Computed values

Calculations on the reaction [C5H4N]* + Ru(tmm)(CO)3 → [C5H4N]Ru(tmm)(CO)2* + CO (Ru(tmm)(CO)3 = tricarbonyl(trimethylenemethane)ruthenium) at a full inhibitor layer of pyridine (bound by pyridine → C5H4N* + ½ H2; 4.7 per nm²) on bare W(110) (1.48 nm² cell, gas at 10 Pa) with transition-state theory on optB88-vdW//r2SCAN+rVV10 (remark: not checked against measurements; from a constrained structure, not a true saddle; other bonds change too; the final products' energy is unknown; with estimated vibrations) yield a log10 of the net rate per site in s⁻¹, ignoring competing reactions (150 °C) of -34.1, a log10 of the net rate per site in s⁻¹, ignoring competing reactions (250 °C) of -28.2 and a log10 of the net rate per site in s⁻¹, ignoring competing reactions (350 °C) of -24.2.
With transition-state theory on ωB97M-V//r2SCAN+rVV10, we obtain for the reaction O-[C4H12NSi]* + HfCpCl3 → O-Hf(C5H5)Cl2* + [C4H12NSi]Cl (HfCpCl3 = trichloro(cyclopentadienyl)hafnium) at a full inhibitor layer of bis(dimethylamino)dimethylsilane (bound by SiMe2(NMe2)2 + H* → SiC4H12N* + C2H7N; 2.1 per nm²), less one molecule per cell, on a-SiO2 (4.1 OH/nm²) (supercell area 1.45 nm², p_gas = 10 Pa) (remark: not checked against measurements; one patch of a glass that a learned potential made; the reference layer relaxed to a lower form; the slab has a lower form; with estimated vibrations) a log10 of the net rate per site in s⁻¹, ignoring competing reactions (150 °C) of -11.6, a log10 of the net rate per site in s⁻¹, ignoring competing reactions (250 °C) of -9.6 and a log10 of the net rate per site in s⁻¹, ignoring competing reactions (350 °C) of -8.3.
Calculations on the reaction C5H7O2* + H2 → Hacac + H* at a full inhibitor layer of acetylacetone (enol) (bound by Hacac + NH2* → C5H7O2* + NH3; 3.4 per nm²) on a-Si3N4 slab terminated by NH2 (4.3 nm⁻²) and NH (4.3 nm⁻²) (supercell area 1.16 nm², p_gas = 10 Pa) with transition-state theory on HSE06-D3(BJ)//r2SCAN+rVV10 (remark: r2SCAN+rVV10 missed its lab check on layers' densities and losses; a higher saddle may lie on the way; its edge-sharing tetrahedra may be unusually reactive; one patch of a glass that a learned potential made; the loss may only thin the layer; the slab has a lower form) yield a log10 of the net rate per site in s⁻¹, ignoring competing reactions (150 °C) of -21.3, a log10 of the net rate per site in s⁻¹, ignoring competing reactions (250 °C) of -16.7, a log10 of the net rate per site in s⁻¹, ignoring competing reactions (350 °C) of -13.6 and a log10 of the net rate per site in s⁻¹, ignoring competing reactions (450 °C) of -11.4.
Calculations on the reaction HfCp(OMe)3 → Hf(C5H5)(OMe)2* + OMe* (HfCp(OMe)3 = (cyclopentadienyl)trimethoxohafnium) on amorphous Al2O3 with 7.2 OH per nm² (1.11 nm² cell, gas at 10 Pa) with transition-state theory on HSE06-D3(BJ)//r2SCAN+rVV10 (remark: r2SCAN+rVV10 missed its lab check on sticking probabilities; a lower path may exist; crowded by its periodic images; one patch of a glass that a learned potential made; the product can fall back, so it assumes a further step that takes 1 s; the slab has a lower form; with estimated vibrations) yield a log10 of the net rate per site in s⁻¹, ignoring competing reactions (150 °C) of -3.9, a log10 of the net rate per site in s⁻¹, ignoring competing reactions (250 °C) of -4.1, a log10 of the net rate per site in s⁻¹, ignoring competing reactions (350 °C) of -6.4 and a log10 of the net rate per site in s⁻¹, ignoring competing reactions (450 °C) of -8.1.